Calculated properties

Within PBEsol against the same structure, Pd2Ga intermetallic (I4/mmm) (compare: structure) is found to have a PBEsol energy above the lower-energy polymorph reported for this attempt of 73 meV atom⁻¹.
lithium beryllium oxide (Li2BeO2) (Iba2) (compare: structure) was studied in PBEsol against the same structure, where its PBEsol energy above the lower-energy polymorph reported for this attempt equals 34 meV atom⁻¹.
Within PBEsol against the same structure, YPtAl intermetallic (P-62m) (compare: structure) is found to have a PBEsol energy above the lower-energy polymorph reported for this attempt of 27 meV atom⁻¹.
Within PBEsol against the same structure, quartz-type BO4P (compare: structure) is found to have a PBEsol energy above the lower-energy polymorph reported for this attempt of 32 meV atom⁻¹.